Compound; System; Functional; Remark; Result
dissociation of adsorbed CH₃C into adsorbed CH₂C and H on Mo(111); -; harmonic transition-state theory on optB88-vdW//rev-vdW-DF2; the same calculation in rev-vdW-DF2 missed its lab check on barriers; "200 °C forward rate constant, log10(k/s⁻¹) 9.9; 300 °C forward rate constant, log10(k/s⁻¹) 10.4; 400 °C forward rate constant, log10(k/s⁻¹) 10.7; log10 kb (s⁻¹ per site, unit coverages) at 300 °C 6.8"
dissociation of adsorbed N₂O into adsorbed N₂ and O on Ru(0001); -; harmonic transition-state theory on RPBE//rev-vdW-DF2; -; "200 °C forward rate constant, log10(k/s⁻¹) 11.7; 300 °C forward rate constant, log10(k/s⁻¹) 11.9; 400 °C forward rate constant, log10(k/s⁻¹) 12.0; log10 kb (s⁻¹ per site, unit coverages) at 300 °C -15.5; reactive sticking coefficient at 300 °C (log10) -3.0"
dissociation of adsorbed CNC(CH₃)(O)NC into adsorbed CNC(CH₃)NC and O on Rh(111); -; harmonic transition-state theory on optB88-vdW//rev-vdW-DF2; the same calculation in rev-vdW-DF2 missed its lab check on barriers; "200 °C forward rate constant, log10(k/s⁻¹) 11.0; 300 °C forward rate constant, log10(k/s⁻¹) 11.3; 400 °C forward rate constant, log10(k/s⁻¹) 11.6; log10 kb (s⁻¹ per site, unit coverages) at 300 °C -1.2"
N₂H₄* → 2 NH₂* on NH-precovered Ir(111) (3.9 NH/nm²); 1.03 nm² cell; harmonic transition-state theory on RPBE//rev-vdW-DF2; "the layer has a lower arrangement that the search missed; the search may have missed a lower arrangement of the layer"; "200 °C forward rate constant, log10(k/s⁻¹) 6.6; 300 °C forward rate constant, log10(k/s⁻¹) 7.5; 400 °C forward rate constant, log10(k/s⁻¹) 8.2; log10 kb (s⁻¹ per site, unit coverages) at 300 °C 3.2"
SiCl₃N(CH₃)₂* → SiCl₂N(CH₃)₂* + Cl* on the Si-terminated tetragonal MoSi₂(112) surface; -; harmonic transition-state theory on RPBE//rev-vdW-DF2; "the saddle is mainly another motion than the bond's breaking; the reactant is unbound in this method, so this means little"; "200 °C forward rate constant, log10(k/s⁻¹) 1.9; 300 °C forward rate constant, log10(k/s⁻¹) 3.7; 400 °C forward rate constant, log10(k/s⁻¹) 5.0"